Calculated properties

* hexagonal Ge₂Ti in P6₂22, no. 180: PBEsol magnetic moment per atom 0.00 Bohr magnetons per atom
* cubic AgCdP in F4̄3m, no. 216: r²SCAN magnetic moment per atom 0.00 Bohr magnetons per atom
* Zr3Zn3N in Fd-3m: r²SCAN magnetic moment per atom 0.00 Bohr magnetons per atom
* monoclinic CuNiP₄ in P2/m, no. 10: r²SCAN magnetic moment per atom 0.00 Bohr magnetons per atom
* hexagonal BTe in P6₃/mmc, no. 194: HSE06+D3 magnetic moment per atom 0.00 Bohr magnetons per atom
* tetragonal Ru₂SiV in P4/mmm, no. 123: r²SCAN magnetic moment per atom 0.00 Bohr magnetons per atom
* tetragonal AsGe₃O₈ in P4̄, no. 81: r²SCAN magnetic moment per atom 0.00 Bohr magnetons per atom
* hexagonal MnO₃Pb in P6₃/mmc, no. 194: r²SCAN+U magnetic moment per atom 0.00 Bohr magnetons per atom
* rhombohedral N₈NbSc₄Zr₃ in R3̄m, no. 166: r²SCAN magnetic moment per atom 0.00 Bohr magnetons per atom
* AlAs in P42/mnm: r²SCAN+rVV10 magnetic moment per atom 0.00 Bohr magnetons per atom
* trigonal C₄K₃S in P3m1, no. 156: r²SCAN+rVV10 magnetic moment per atom 0.00 Bohr magnetons per atom
* hexagonal RbRhTe₂ in P6₃/mmc, no. 194: r²SCAN+rVV10 magnetic moment per atom 0.00 Bohr magnetons per atom